{"compound": "SrRu2O4", "space_group": "No. 11", "method": "r²SCAN", "crystallographic density Dx [g/cm^3]": 6.46, "formation energy ΔEcp relative to the most competing phases [meV/atom]": 112, "cohesive energy [eV atom⁻¹]": 5.29}
{"compound": "Ag2InAs", "space_group": "No. 25", "method": "r2SCAN+rVV10", "crystallographic density Dx [g/cm^3]": 7.45, "formation energy ΔEcp relative to the most competing phases [meV/atom]": 107, "cohesive energy [eV atom⁻¹]": 3.08, "DOS(EF) [per eV per atom]": 0.19}
{"compound": "Mg3ScN3", "space_group": "No. 194", "method": "PET-MAD, harmonic, on a structure that the potential relaxed and DFT didn't", "lowest Γ-point optical phonon frequency from a machine-learned potential (negative if imaginary) [cm⁻¹]": 91, "highest Γ-point phonon frequency without LO-TO splitting (machine-learning potential) [cm⁻¹]": 724, "MLIP-predicted frequency of the softest cell-doubling mode (negative for an unstable mode) [cm⁻¹]": 54, "wavenumber of the largest imaginary mode from a machine-learned force field (written as negative, 0 if absent) [cm⁻¹]": 0, "MLIP maximum phonon frequency [cm⁻¹]": 754, "average phonon frequency from a machine-learning interatomic potential [cm⁻¹]": 379}
{"compound": "CuMgOF2", "space_group": "No. 1", "method": "r²SCAN", "crystallographic density Dx [g/cm^3]": 4.38, "formation energy ΔEcp relative to the most competing phases [meV/atom]": 52, "cohesive energy [eV atom⁻¹]": 4.60, "DOS(EF) [per eV per atom]": 0.02}
{"compound": "PdSO4", "space_group": "No. 15", "method": "r²SCAN", "crystallographic density Dx [g/cm^3]": 3.95, "formation energy ΔEcp relative to the most competing phases [meV/atom]": 9, "cohesive energy [eV atom⁻¹]": 4.10}
{"compound": "Mg2Fe2Tc2O9", "space_group": "P-3c1", "system": "(0001) surface", "method": "r²SCAN", "specific surface energy [J/m²]": 1.09}
{"compound": "NaLiS", "space_group": "No. 62", "method": "HSE06", "calculated smallest direct gap [eV]": 4.41}
{"compound": "Bi2SbO2S2F", "space_group": "I4mm", "method": "r2SCAN+rVV10", "crystallographic density Dx [g/cm^3]": 7.46, "cohesive energy [eV atom⁻¹]": 3.77}